DFT results

Task: estimate the LC-ωPBE-D3(BJ)/SMD//B3LYP-D4 result for hydrolysis of Si(OSiH3)(OH)2–OSiH3 (a cluster mimicking SiO2) at the Si–O bond promoted by HF(aq) (with 3 extra explicit water molecules and 1 M etchant, via an associative route) (remark: this method missed its lab check; in ωB97M-V/SMD it lies below a neighboring minimum, so is no barrier from that side).
Answer: G(TS3, Si-O breaking) − ΣG(isolated reactants) at 25 °C 89.0 kJ mol⁻¹

Task: estimate the r2SCAN+rVV10 result for the reaction O-H* + HfCp(NMe2)3 → O-Hf(C5H5)(NMe2)2* + HNMe2 (HfCp(NMe2)3 = (cyclopentadienyl)tris(dimethylamido)hafnium) at a full inhibitor layer of HCOOH (bound by HCOOH + OH* → CHO2* + H2O; 6.7 per nm²), less one molecule per cell, on a-HfO2 slab with 6.7 surface OH per nm² (surface cell area 1.19 nm²) (remark: not checked against measurements; a lower path may exist; a surface atom is drawn up, over an unknown barrier; one patch of a glass that a learned potential made; other bonds change too; the top may be a constrained point on the way into the layer).
Answer: transition-state energy referenced to the reactants at infinite separation 1.06 eV and ΔE‡ shift of the TS level by the inhibitor (inhibited − uninhibited, best site on each) 2.79 eV